With vdW-DF-C09, we obtain for MgCaSi [P-6m2] a density of states within about 0.2 eV of the Fermi level of 0.479 states/eV per atom and a mean Fermi velocity of 5.958 10⁵ m/s.

Calculations on a (11-20)-oriented surface of WHfN2 [P-6m2] (d_slab = 8.8 Å) with DFT (PBEsol) yield a density of states within about 0.2 eV of the Fermi level of 0.456 states/eV per atom.

With DFT (PBEsol), we obtain for the (001) surface of Li9Al4 [C2/m] (10.3 Å film) a density of states within about 0.2 eV of the Fermi level of 0.307 states/eV per atom.

Calculations on a (110)-oriented film of AlCo (approximately 8 Å thick) with r2SCAN meta-GGA yield a density of states within about 0.2 eV of the Fermi level of 0.594 states/eV per atom.

With DFT-LDA, we obtain for a (001)-oriented surface of cubic PdSe2 (d_slab = 9.3 Å) (remark: doubtful) a density of states within about 0.2 eV of the Fermi level of 0.459 states/eV per atom.

Calculations on a (100)-oriented surface of C16 CuAl2 (d_slab = 12.0 Å) with PBEsol+D3(BJ) (remark: doubtful) yield a density of states within about 0.2 eV of the Fermi level of 0.367 states/eV per atom.

With DFT (PBEsol), we obtain for a (010)-oriented surface of W3Ge2Si4 [Fmm2] (d_slab = 13.8 Å) a density of states within about 0.2 eV of the Fermi level of 0.526 states/eV per atom.

Calculations on a (10-10)-oriented film of ZrN (approximately 8 Å thick) with DFT (PBEsol) yield a density of states within about 0.2 eV of the Fermi level of 0.384 states/eV per atom.